Simulation summary

Na2MnSiO4 [Pc]; r2SCAN; K_0 79 GPa
thorium digermanide (ThGe₂) [Cmmm, #65]; r2SCAN; K_0 95 GPa
CrRu₃ [P6₃/mmc, #194]; r2SCAN; K_0 242 GPa
CsCeCuS₃ [Cmcm, #63]; r²SCAN+rVV10; K_0 37 GPa
Y₃SnN [Pm3̄m, #221]; r2SCAN; K_0 95 GPa
A15 Zr₃Au [Pm3̄n, #223]; r2SCAN; K_0 124 GPa
Co₇Ni₆ [R3̄m, #166]; r2SCAN; K_0 203 GPa
B2 ScCu [Pm-3m]; r2SCAN; K_0 96 GPa
Pr₃InO [Pm3̄m, #221]; r²SCAN+rVV10; K_0 80 GPa
TiCuSiAs [P4/nmm]; r2SCAN; K_0 131 GPa
calcium yttrium oxoborate (Ca₄YO(BO₃)₃) [Cm, #8]; r2SCAN; K_0 109 GPa
grossular (Ca₃Al₂Si₃O₁₂); r²SCAN+rVV10; K_0 175 GPa; vs lab value: bulk modulus 168 GPa (grossular, powder, uncertainty 25 GPa, static compression XRD)
Na₂Mn(SO₄)₂ [C2/c, #15]; r²SCAN+U; K_0 46 GPa
ScNi₂Si₂ [I4/mmm, #139]; r2SCAN; K_0 155 GPa
LiRa₃Ti₅Ta₃O₂₁ [Cmc2₁, #36]; r2SCAN; K_0 158 GPa
ZnGe(PO4)2 [P3221]; r²SCAN+rVV10; K_0 43 GPa
HfAg₃ [P4/mmm, #123]; r²SCAN+D4; K_0 111 GPa
SrCaLaBiO6 [Pc]; r2SCAN; K_0 119 GPa
eta-phase (Nb₃Ni₂Si); PBEsol; K_0 203 GPa
Ta₃Ga₂ [P4/mbm, #127]; r2SCAN; K_0 201 GPa
SrIrIn₄ [Pmma, #51]; r2SCAN; K_0 66 GPa
Janus SnSeS; r²SCAN+rVV10; K_0 34 GPa
Sr2ZnSi3 [Imm2]; r2SCAN; K_0 57 GPa
Heusler Pd₂MnSn; r2SCAN; K_0 141 GPa